Simulation summary

Task: estimate the HSE06 result for B on Si's site next to N on O's site in Si2N2O in Cmc21 (charge -1, spin 1/2, about C1 symmetry, nucleus: N with 1 B at 1.60 Å and 2 Si at 1.70 to 1.71 Å, 2.43 Å from the atom with the most spin).
Answer: smallest-magnitude principal value of the ¹⁴N hyperfine tensor 12.4 MHz, intermediate-magnitude principal value of the ¹⁴N hyperfine tensor 12.6 MHz, largest-magnitude principal component of the nitrogen-14 hyperfine interaction 22.1 MHz and core contribution to A_iso(¹⁴N) -2.86 MHz

Task: estimate the HSE06 result for a complex of an interstitial H atom and a B antisite on the N site in hexagonal BN (at the measured lattice, charge 0, spin 1/2, about Cs symmetry, nucleus: N with 3 B at 1.43 to 1.46 Å, 2.66 Å from the atom with the most spin, mean of 2 alike).
Answer: smallest-magnitude principal value of the ¹⁴N hyperfine tensor 1.01 MHz, intermediate-magnitude principal value of the ¹⁴N hyperfine tensor 1.45 MHz, largest-magnitude principal component of the nitrogen-14 hyperfine interaction 6.23 MHz and core contribution to A_iso(¹⁴N) -1.06 MHz

Q: What does HSE06 give for a complex of a Cd atom occupying a Ga lattice site and a Ca atom occupying a Ga lattice site in wurtzite GaN in #186 (charge -1, spin 1/2, about Cs symmetry, nucleus: N with 3 Ga at 1.90 to 1.91 Å and 1 Cd at 2.16 Å, 3.34 Å from the atom with the most spin, mean of 2 alike)?
A: The smallest-magnitude principal value of the ¹⁴N hyperfine tensor is 0.02 MHz, the intermediate-magnitude principal value of the ¹⁴N hyperfine tensor is 0.08 MHz, the largest-magnitude principal component of the nitrogen-14 hyperfine interaction is 6.13 MHz and the core contribution to A_iso(¹⁴N) is -1.96 MHz.

Q: What does HSE06 give for Sb on N's site in wurtzite AlN in P63mc (charge -1, spin 1/2, about Cs symmetry, nucleus: N with 4 Al at 1.84 to 1.90 Å, 3.22 Å from the atom with the most spin)?
A: The smallest-magnitude principal value of the ¹⁴N hyperfine tensor is 29.7 MHz, the intermediate-magnitude principal value of the ¹⁴N hyperfine tensor is 29.9 MHz, the largest-magnitude principal component of the nitrogen-14 hyperfine interaction is 36.0 MHz and the core contribution to A_iso(¹⁴N) is -1.38 MHz.

Task: estimate the HSE06 result for F on O's site next to N on O's site in HfZrO4 in Pc (polar orthorhombic phase, Hf and Zr in alternate (001) planes, charge -1, spin 1/2, on the O site with 1 Hf and 2 Zr at a mean 2.11 Å and the O site with 2 Hf and 2 Zr at a mean 2.19 Å, about C1 symmetry, nucleus: N with 2 Zr at 2.09 to 2.21 Å and 2 Hf at 2.11 to 2.17 Å, part of the defect, 4.65 Å from the atom with the most spin).
Answer: smallest-magnitude principal value of the ¹⁴N hyperfine tensor 0.03 MHz, intermediate-magnitude principal value of the ¹⁴N hyperfine tensor -0.06 MHz, largest-magnitude principal component of the nitrogen-14 hyperfine interaction -0.07 MHz and core contribution to A_iso(¹⁴N) 0.01 MHz

Task: estimate the HSE06 result for a complex of a Ti atom occupying a Si lattice site and a C atom occupying a Si lattice site in β-Si₃N₄ (charge +1, spin 1/2, about C1 symmetry, nucleus: N with 2 Si at 1.72 Å, with the most spin).
Answer: smallest-magnitude principal value of the ¹⁴N hyperfine tensor -12.7 MHz, intermediate-magnitude principal value of the ¹⁴N hyperfine tensor -13.4 MHz, largest-magnitude principal component of the nitrogen-14 hyperfine interaction 98.6 MHz and core contribution to A_iso(¹⁴N) -36.8 MHz